First-principles data

Formula & System & Functional & Remark & Initial-state energy on the reaction path, measured from the bare neutral site and isolated H$_2$O [eV] & ΔE$_{TS}$ vs. neutral site + H$_2$O(g) [eV] & Energy change from the isolated neutral site and gaseous H$_2$O to the final state [eV] \\
\hline
normal Si-O bond in the near-interface region of SiO$_2$ on GaN(1$\bar{1}$00) & 1.3 Å into the amorphous SiO2 from interface 1, total charge 0, reaction: Si-O + H2O → Si-OH + H-O & HSE & one path at one site in one model; the bonds that change differ from those named; may include a change elsewhere in the stack; not checked against measurements & 0.07 & 2.22 & -0.25 \\
O vacancy close to an interface in the HfO$_2$:Al/SiO$_2$/Si(001) stack & 0.8 Å into the amorphous SiO2 from interface 2, the first interface of SiO2 with HfO2, total charge 0, reaction: Si-Si + H2O → Si-OH + H-Si & HSE & one path at one site in one model; an end point may not be fully relaxed; may include a change elsewhere in the stack; not checked against measurements & 0.28 & 1.87 & -0.97 \\